Calculated properties

At the r²SCAN level, the (221) surface of Zn5Al3 (Cmmm) (ending in Zn5Al3 over Zn5Al3) shows an E_surf of 0.66 J/m2. At the r²SCAN level, the Ag4OF2 (310) surface (C2/m) (terminated by Ag over F, Ag and O) shows an E_surf of 0.44 J/m2. According to r²SCAN, the CrTa2O6 (100) surface (P4_2/mnm) (terminated by 3 O over CrTa2) has an E_surf of 1.16 J/m2. According to r²SCAN, the Co5Ga6 (101) surface (Immm) (terminated by a half layer of Co over 2 Ga) has an E_surf of 1.73 J/m2.